Computed values

## GaAl5Ni4Pt2 [Imm2, No. 44], pair arrangement: intermediate
HSE06 results
electronic density of states near the Fermi level (within about 0.4 eV): 0.301 states/eV per atom

## Ti4Zr3HfN4 [Pm, No. 6]
r2SCAN+rVV10 results
electronic density of states near the Fermi level (within about 0.4 eV): 0.473 states/eV per atom

## A15 V3As [Pm-3n, No. 223]
LDA results
electronic density of states near the Fermi level (within about 0.4 eV): 0.840 states/eV per atom

## Bi2Te3-type In2Te3 [R-3m, No. 166], Ge_In, 1/14 substitution
BEEF-vdW results
electronic density of states near the Fermi level (within about 0.4 eV): 0.387 states/eV per atom

## Ta5Ni4P4 [P-1]
HSE06 results
electronic density of states near the Fermi level (within about 0.4 eV): 0.258 states/eV per atom

## In4AuPd [P4/mmm, No. 123]
LDA results
electronic density of states near the Fermi level (within about 0.4 eV): 0.376 states/eV per atom

## Cu5AuPt2 [I4/mmm, No. 139], Vac_Cu (q = 0) (next to 2 Au, 6 Cu and 4 Pt), 32 atoms/cell
HSE06 results
electronic density of states near the Fermi level (within about 0.4 eV): 0.247 states/eV per atom

## Cu3CoZr4 [Pmm2, No. 25], Zr_Co (q = 0), 32 atoms/cell
HSE03 results
electronic density of states near the Fermi level (within about 0.4 eV): 0.837 states/eV per atom

## Sc2Pd2Ag [P4/mbm]
rMS-RPBEl results
electronic density of states near the Fermi level (within about 0.4 eV): 0.668 states/eV per atom

## SnIn23Pd3Y6 [P2/m, No. 10]
r2SCAN results
electronic density of states near the Fermi level (within about 0.4 eV): 0.354 states/eV per atom

## Al2Mg6Sr [P4/mmm, No. 123], Y_Sr, 1/4 substitution
HSE06 results
electronic density of states near the Fermi level (within about 0.4 eV): 0.347 states/eV per atom

## Mo3TaGe7Si [Pm, No. 6], W_Mo (next to 9 Ge), 1/6 substitution
r2SCAN results
electronic density of states near the Fermi level (within about 0.4 eV): 0.219 states/eV per atom

## GaZn3Ag12 [P4/mmm, No. 123], Vac_Ag (q = 0) (site 4 of 5), 32 atoms/cell
r2SCAN results
electronic density of states near the Fermi level (within about 0.4 eV): 0.271 states/eV per atom

## GaZnBa [P63/mmc, No. 194]
vdW-DF2 results
electronic density of states near the Fermi level (within about 0.4 eV): 0.854 states/eV per atom

## HfTiMoSi6 [P2], Ag substituting for Ti, 1 in 4
PBEsol results
electronic density of states near the Fermi level (within about 0.4 eV): 0.323 states/eV per atom

## Cu4Al [P213]
r2SCAN+SOC results
electronic density of states near the Fermi level (within about 0.4 eV): 0.291 states/eV per atom

## BiLa2Te [I41/amd, No. 141], La_i (q = 0), 32 atoms/cell
rMS-RPBEl results
electronic density of states near the Fermi level (within about 0.4 eV): 0.586 states/eV per atom

## AgNiPd6 [P4/mmm, No. 123], Ni_Pd (q = 0) (next to 2 Ag, 2 Ni and 8 Pd), 32 atoms/cell
HISS results
remark: doubtful: the cells may be in different spin or electronic states, so their differences needn't come from the stated change
electronic density of states near the Fermi level (within about 0.4 eV): 0.334 states/eV per atom
spin polarization near the Fermi level: -44.78 %
total spin magnetic moment of the cell: 12.48 μ_B
largest local spin magnetic moment μ_spin: 1.646 μ_B

## VAgO3 [Im-3, No. 204]
PBEsol results
remark: doubtful: the average over energy may be far from the value at the Fermi level itself, and can even change the other way
electronic density of states near the Fermi level (within about 0.4 eV): 0.370 states/eV per atom

## ZrSi2 [C2/c], Au substituting for Si (next to 4 Si and 4 Zr), 1 in 20
rMS-RPBEl results
electronic density of states near the Fermi level (within about 0.4 eV): 0.236 states/eV per atom

## AlNi8Zr3 [Cm, No. 8], Vac_Zr (q = 0) (next to 3 Al, 12 Ni and 1 Zr), 36 atoms/cell
HSEsol results
electronic density of states near the Fermi level (within about 0.4 eV): 0.514 states/eV per atom

## Ni3PtSi4 [P21/m, No. 11]
vdW-DF-cx results
electronic density of states near the Fermi level (within about 0.4 eV): 0.288 states/eV per atom

## Sn4S4Se3Te [Pm, No. 6], Vac_S (q = 0) (site 4 of 4), 24 atoms/cell
HSE06+D3(BJ) results
electronic density of states near the Fermi level (within about 0.4 eV): 0.038 states/eV per atom

## TaHfS2Se2 [P3m1, No. 156], P_S (next to 3 Hf), 1/8 substitution
rVV10 results
electronic density of states near the Fermi level (within about 0.4 eV): 0.389 states/eV per atom